According to GGA-PBE, RuIrSi4 [R-3m] (-0.5% biaxial strain in the (0001) plane) has a DOS near E_F (about ±0.2 eV) of 0.549 states/eV per atom, an E_strain of 0.277 meV per atom and an avg. in-plane stress (+ = tension) of -0.371 GPa.